First-principles data

- triclinic Y3CuO6 [#2]: r2SCAN+U density 5.50 g/cm³, energy above competing phases 34 meV/atom
- chalcopyrite ZnGeSb2 [I-42d]: r2SCAN+rVV10 density 5.65 g/cm³, energy above competing phases 15 meV/atom, cohesive energy 2.86 eV/atom
- monoclinic MgAl2SiP4 [#8]: r2SCAN meta-GGA density 2.31 g/cm³, cohesive energy 4.02 eV/atom
- ZnSiAs2 [Pmc21]: r2SCAN+rVV10 density 4.75 g/cm³, energy above competing phases 33 meV/atom, cohesive energy 3.39 eV/atom; vs observed: ZnSiAs2 (chalcopyrite, I-42d): density 4.69 g/cm³ (pycnometric)
- beta-magnesium molybdate [#12]: r2SCAN meta-GGA density 3.81 g/cm³, energy above competing phases -46 meV/atom, cohesive energy 5.61 eV/atom
- hexagonal Cu3Ta7O19 [#176]: r2SCAN meta-GGA density 8.61 g/cm³, energy above competing phases 20 meV/atom, cohesive energy 6.86 eV/atom
- orthorhombic HgCd3As2Br2 [#51]: r2SCAN+rVV10 density 5.91 g/cm³, energy above competing phases 26 meV/atom, cohesive energy 2.18 eV/atom
- cubic Ta2Mn13Co8B6 [#225]: r2SCAN meta-GGA density 8.51 g/cm³, cohesive energy 4.80 eV/atom, states at Fermi level 0.458 per eV per atom
- MgBeSe2 [R3m]: r2SCAN+rVV10 density 3.71 g/cm³, cohesive energy 3.87 eV/atom
- orthorhombic MnAlAsSe [#25]: r2SCAN meta-GGA density 4.11 g/cm³, energy above competing phases 17 meV/atom, cohesive energy 3.82 eV/atom
- marcasite-type osmium diantimonide: r2SCAN meta-GGA density 11.07 g/cm³, energy above competing phases -61 meV/atom, cohesive energy 4.46 eV/atom; vs observed: density 11.291 g/cm³ (loellingite)
- Th2S3-type dititanium trioxide [#62]: r2SCAN meta-GGA density 5.30 g/cm³, energy above competing phases -20 meV/atom, cohesive energy 6.74 eV/atom; vs observed: Ti2O3 (R-3c): cohesive energy 6.7 eV per atom (heat of atomization of crystalline solid); Ti2O3 (hexagonal, R-3c): density 4.6 g/cm³ (theoretical density)
- LiPdH3 [Pm-3m]: r2SCAN meta-GGA density 4.58 g/cm³, energy above competing phases 11 meV/atom, cohesive energy 2.84 eV/atom, states at Fermi level 0.11 per eV per atom
- tetragonal FeCo14Ge [#123]: r2SCAN meta-GGA density 8.95 g/cm³, energy above competing phases 67 meV/atom, cohesive energy 4.65 eV/atom, states at Fermi level 0.67 per eV per atom
- Hg2GaC [P21/c]: r2SCAN meta-GGA density 9.52 g/cm³, cohesive energy 2.80 eV/atom, states at Fermi level 0.27 per eV per atom
- tetragonal LaBiV2O8 [#82]: r2SCAN meta-GGA density 6.11 g/cm³, energy above competing phases 12 meV/atom, cohesive energy 5.88 eV/atom
- orthorhombic Ba2ZnSe3 [#62]: r2SCAN+rVV10 density 5.42 g/cm³, energy above competing phases -17 meV/atom, cohesive energy 4.26 eV/atom
- monoclinic KTl3Te2SeS [#4]: optB86b-vdW density 6.95 g/cm³, energy above competing phases 72 meV/atom
- In2Ti5N4 [P-3m1]: r2SCAN meta-GGA density 6.38 g/cm³, cohesive energy 5.74 eV/atom, states at Fermi level 0.615 per eV per atom
- triclinic zinc molybdenum oxide: r2SCAN meta-GGA density 4.34 g/cm³, energy above competing phases -24 meV/atom, cohesive energy 5.06 eV/atom; vs observed: density 4.34 g/cm³
- hexagonal Sr3Mg6Sn2Si3 [#176]: r2SCAN meta-GGA density 3.43 g/cm³, energy above competing phases 102 meV/atom, cohesive energy 2.95 eV/atom
- Zr2CN [P4/mmm]: r2SCAN meta-GGA density 6.89 g/cm³, energy above competing phases 9 meV/atom, cohesive energy 7.47 eV/atom, states at Fermi level 0.24 per eV per atom
- triclinic Y5V2O12 [#2]: r2SCAN+U density 5.07 g/cm³, energy above competing phases 10 meV/atom
- orthorhombic PbSc2S4 [#62]: r2SCAN meta-GGA density 4.65 g/cm³, energy above competing phases -5 meV/atom, cohesive energy 5.01 eV/atom; vs observed: PbSc2S4 (orthorhombic): density 4.711 g/cm³ (X-ray density)